With r2SCAN+rVV10, we obtain for lanthanum-doped ZrO<sub>2</sub> in the polar Pca2_1 phase, La on 12.5% of cation sites with compensating V_O on 3.12% of O sites (clamped to the polar phase's (001) plane at -2% biaxial strain, in its own lowest orientation, one quasi-random Zr28La4O62 cell) (remark: the best-oriented polar phase is strongly distorted) an effective coordination number of La of 7.3, a mean bond length of La of 2.420 Å, an effective coordination number of Zr of 6.5, a mean bond length of Zr of 2.135 Å, an effective coordination number of O of 3.3 and a mean bond length of O of 2.150 Å.
Calculations on tetragonal (P42/nmc) Hf0.5Zr0.5O2 with La on 6.25% of the cation sites and W on 3.12% of the cation sites (stress-free, one quasi-random Zr15Hf14La2WO64 cell) with r2SCAN+rVV10 yield an effective coordination number of La of 7.8, a mean bond length of La of 2.417 Å, an effective coordination number of Hf of 6.6, a mean bond length of Hf of 2.134 Å, an effective coordination number of Zr of 6.7 and a mean bond length of Zr of 2.155 Å.
Calculations on polar orthorhombic (Pca21) Hf0.5Zr0.5O2 with La on 12.5% of the cation sites and Mo on 6.25% of the cation sites (stress-free, one quasi-random Hf13Zr13La4Mo2O64 cell) with r2SCAN+rVV10 yield an effective coordination number of La of 6.8, a mean bond length of La of 2.386 Å, an effective coordination number of Hf of 6.5, a mean bond length of Hf of 2.130 Å, an effective coordination number of Zr of 6.4 and a mean bond length of Zr of 2.143 Å.
With r2SCAN+rVV10, we obtain for a rutile TiO<sub>2</sub> supercell (8 formula units) containing 2 interstitial Li plus 2 La substituting for Ti (lowest arrangement found, stress-free, space group P1) (remark: not checked against measurements; the rutile cell is partly reconstructed; another form of the cell is lower in this method) an effective coordination number of La of 6.8, a largest displacement of La from its ideal site of 0.84 Å, a largest displacement of O from its ideal site of 1.13 Å, a mean bond length of Li of 2.007 Å, a shortest bond of Li of 1.911 Å and an effective coordination number of Li of 4.4.
Calculations on lanthanum-doped ZrO<sub>2</sub> in the polar Pca2_1 phase, La on 6.25% of cation sites with compensating V_O on 1.56% of O sites (clamped to the polar phase's (001) plane at +1% biaxial strain, in its own lowest orientation, one quasi-random Zr30La2O63 cell) with r2SCAN+rVV10 yield an effective coordination number of La of 6.5, a mean bond length of La of 2.399 Å, an effective coordination number of Zr of 6.5, a mean bond length of Zr of 2.146 Å, an effective coordination number of O of 3.3 and a mean bond length of O of 2.151 Å.
Calculations on HfO<sub>2</sub>:La,H (P21/c monoclinic) with 6.25% cation-site La and 3.12% anion-site H (stress-free, one quasi-random Hf30La2O62H2 cell) with r2SCAN+rVV10 yield an effective coordination number of La of 6.5, a mean bond length of La of 2.330 Å, an effective coordination number of Hf of 6.7, a mean bond length of Hf of 2.126 Å, an effective coordination number of O of 3.4 and a mean bond length of O of 2.134 Å.